DFT results

r²SCAN+rVV10 run on Hf₀.₅Zr₀.₅O₂ in the tetragonal P42/nmc structure with Sc replacing 6.25% of the cations and H replacing 3.12% of the anions, fully relaxed, single Hf₁₅Zr₁₅Sc₂O₆₂H₂ SQS finished: mean Bader charge of Sc = 2.12 e, mean Bader charge of Hf = 2.74 e, mean Bader charge of Zr = 2.69 e, mean Bader charge of O = -1.36 e, mean Bader charge of H = -0.62 e
r²SCAN+rVV10 run on HfO₂ (polar orthorhombic Pca2₁) doped with Sc on 6.25% of the cation sublattice and charge-balanced by vacancies on 1.56% of O sites, epitaxial constraint: polar phase (001), biaxial strain +1%, orientation of lowest energy for this phase, 1 SQS, Hf₃₀Sc₂O₆₃ finished: mean Bader charge of Sc = 2.12 e, mean Bader charge of Hf = 2.73 e, mean Bader charge of O = -1.37 e